Computed values

compound; space group; system; theory; remark; result
CuVMo3S8; R3m, #160; -; r2SCAN meta-GGA; -; net spin moment 0.16 μB per atom
Sc2(SeO3)3; P63/m, #176; -; r2SCAN+rVV10; -; "weighted surface energy of the Wulff shape 0.53 J/m^2; flatness of the equilibrium crystal habit 1.15; elongation of the equilibrium crystal shape 1; formation energy at a particle size of 5 nm -1.907 eV per atom"
La2BeO4; Pnma, #62; -; HSE06 hybrid DFT; -; computed electronic band gap 4.40 eV
GaRhTeO6; P42nm, #102; -; r2SCAN meta-GGA; -; atomic volume 10.6 Å^3/atom
NaNO3; P21/m; (111) surface; r2SCAN+rVV10; perhaps lowered by a distortion; surface energy per unit area 0.26 J/m^2
Ca3BeV12O32; P1, #1; -; r2SCAN+U; -; "D_calc 3.26 g cm⁻³; E_compound − E_competing phases 44 meV/atom"
Sc2ZrO5; Cmcm, #63; -; HSE06, of the electrons alone, at long wavelengths; -; "n_max − n_min 0.049; optical index n 1.922"
Hf6C5O (10-1); C2/m, #12; -; r2SCAN meta-GGA; -; work function 3.08 eV